Calculated properties

Compound	Space group	Case	Functional	Remark	Result	measured
NbHf2S2Te4	P3m1	-	PBE+D3(BJ)	-	lattice constant a 3.683 Å; lattice constant c 19.13 Å	-
Ga$_{2}$InP$_{2}$As	Imm2, orthorhombic	-	PW91	-	electron effective mass 0.04 m_e	-
Bi$_{2}$YSbS$_{6}$	Cm, monoclinic	-	PBE+D3(BJ)	-	mean spacing of the layers 9.064 Å	-
GeSi2	C2/c	(001) surface, 6.5 Å film, hydrogen-capped	BLYP	-	electron affinity 3.31 eV	-
rock salt NaCl(110)	Fm$\bar{3}$m, cubic	4.0 Å thick film	HSEsol	-	ionization potential 7.49 eV	NaCl (Fm-3m): ionisation energy = 9 eV
orthorhombic NiGe(010)	-	5.1 Å thick film	DFT (PBE)	-	work function 4.52 eV	-
MgGeO3	C2/m	-	DFT-LDA	doubtful: it includes the strain energy of another functional's geometry	formation energy -2.35 eV/atom	MgGeO3 (phase not stated): formation enthalpy = -1208.3 kJ/mol (298 K)
Fe2P-type BaI$_{2}$	-	selenium substituting for iodine (SeI) (4-fold site), dopant: Se, 8.33%	DFT (PBE)	-	lattice constant a 9.256 Å; lattice constant c 5.299 Å; mean distance from the doped site to its 4 nearest neighbours 3.251 Å; change in volume per atom -1.072 %	-
NbSnS4	-	Al substituting for Sn in a sheet, 25% Al	DFT-LDA	doubtful	density of states within about 0.4 eV of the Fermi level 0.291 states/eV per atom	-
CsCl-type RhFe(110)	-	10.5 Å thick film	SevenNet-0 (machine-learned potential)	-	surface energy 1.48 J/m2	-
TlAs	F$\bar{4}$3m, cubic	-	DFT (PBEsol)	doubtful	density of states within about 0.2 eV of the Fermi level 0.106 states/eV per atom	-
Ta$_{2}$C	-	(10$\bar{1}$0)-oriented film, thickness ~8 Å, Nb replacing the outermost Ta atoms	DFT (PBEsol)	-	density of states within about 0.2 eV of the Fermi level 0.766 states/eV per atom	-